According to DFT-r2SCAN, interstitial C in the Σ9 (221)[1-10] symmetric tilt GB of CsCl-structure NiAl (area per solute atom of 0.74 nm²) (remark: not checked against measurements) has an E$_{seg}$,min (bulk interstitial reference in NiAl, negative = bound) of -1.14 eV.
According to DFT-r2SCAN, an interstitial N atom at the coincidence interface formed by the NiAl(110) and Ru(0001) surfaces (solute coverage 1 atom per 0.93 nm², 8:15 coincidence cell, 30° rotation, Ru strained -0.2% and -2.2%) (remark: not checked against measurements; an idealized interface, with no sites tried inside the Ru) has an E$_{seg}$,min (bulk interstitial reference in NiAl, negative = bound) of -1.04 eV.
According to DFT-PBEsol, interstitial F at the coincidence interface of NiAl(110) with Ta-terminated WC-type TaN(0001) (one solute atom per 1.51 nm², matched at 13:20 surface cells, rotated by 16.1°, TaN strained by 1.5% and -0.6%) (remark: not checked against measurements; an idealized interface, with no sites tried inside the TaN) has an E$_{seg}$,min (bulk interstitial reference in NiAl, negative = bound) of -1.41 eV.
At the RPBE level, interstitial O at the coincidence interface of NiAl(110) with O-terminated α-quartz SiO2(0001) (one solute atom per 1.74 nm², matched at 15:8 surface cells, rotated by 30°, SiO2 strained by 2.9% and 0.8%) (remark: not checked against measurements; an idealized interface, with no sites tried inside the SiO2; the partner has distorted) shows an E$_{seg}$,min (bulk interstitial reference in NiAl, negative = bound) of -2.94 eV.
According to RPBE, interstitial F at the coincidence interface of NiAl(110) with Si-terminated 3C-SiC(111) (one solute atom per 1.16 nm², matched at 10:14 surface cells, rotated by 10.9°, SiC strained by 1.4% and -0.6%) (remark: not checked against measurements; an idealized interface, with no sites tried inside the SiC) has an E$_{seg}$,min (bulk interstitial reference in NiAl, negative = bound) of -2.57 eV.
At the RPBE level, interstitial C at the metastable form of the coincidence interface of NiAl(110) with N-terminated wurtzite AlN(000-1) (interfacial solute density of one atom per 0.93 nm², 8:11 surface cells in coincidence at 12.4°, AlN side strained by 3.7% and -2.7%) (remark: not checked against measurements; an idealized interface, with no sites tried inside the AlN; the clean interface may be only metastable) shows an E$_{seg}$,min (bulk interstitial reference in NiAl, negative = bound) of -1.87 eV.
At the DFT-PBEsol level, interstitial B at the coincidence interface of NiAl(110) with bcc Ta(110) (solute coverage 1 atom per 0.70 nm², 2:3 coincidence cell, 0° rotation, Ta strained 0.1% and 0.1%) (remark: not checked against measurements; an idealized interface, with no sites tried inside the Ta) shows an E$_{seg}$,min (bulk interstitial reference in NiAl, negative = bound) of -4.07 eV.